Calculated properties

crystal  system  theory  remark  result
In-Ga-O in the amorphous phase (In:Ga at. ratio 1:5)  Ga atom (neighbours O at 1.85, 1.86 and 1.87 Å; H at 1.55 Å; nearest metal Ga at 3.04 Å; 1.55 Å from the defect) at an O vacancy holding one H (charge +1; as H on metal; the missing O was bonded to 3 Ga; nearest metals Ga at 1.9 Å, Ga at 2.1 Å, Ga at 2.4 Å, Ga at 3.4 Å and Ga at 3.6 Å)  r²SCAN  such values missed their lab check; a learned potential made the glass; includes a lasting rearrangement of the glass  ⁷¹Ga quadrupolar coupling constant C_Q -24.7 MHz; η_Q 0.76
amorphous In-Ga-Zn oxide (In:Ga:Zn = 3:1:1)  Ga atom (bonded to 4 O; 2.57 Å from the defect) at interstitial H (charge +1; as a hydroxyl; nearest metals In at 2.5 Å, Ga at 2.6 Å, In at 2.7 Å, In at 2.7 Å and In at 2.7 Å)  LAK on r2SCAN geometries  such values missed their lab check; a learned potential made the glass  ⁷¹Ga quadrupolar coupling constant C_Q -10.4 MHz
Ga-Zn-O in the amorphous phase (Ga:Zn at. ratio 5:1)  Ga atom (bonded to 4 O; 2.75 Å from the defect) (the higher in coupling of 2 such) at interstitial H (charge -1; as a hydroxyl; nearest metals Zn at 2.2 Å, Ga at 2.6 Å, Ga at 2.7 Å, Ga at 2.8 Å and Ga at 2.9 Å)  r²SCAN  such values missed their lab check; a learned potential made the glass; metals trap two of the electrons; includes a lasting rearrangement of the glass  ⁷¹Ga quadrupolar coupling constant C_Q 18.3 MHz; η_Q 0.29
In-Ga-O in the amorphous phase (In:Ga at. ratio 1:2)  Ga atom (bonded to 4 O at 1.80 to 1.90 Å) (the 3rd highest in coupling of 5 such), defect-free, quenched sample 6  LAK on r2SCAN geometries  such values missed their lab check; a learned potential made the glass  ⁷¹Ga quadrupolar coupling constant C_Q 9.5 MHz